Computed values

LaTi3 [#65] by GGA-PBEsol (remark: doubtful) -> average band velocity magnitude at E_F 2.409 10⁵ m/s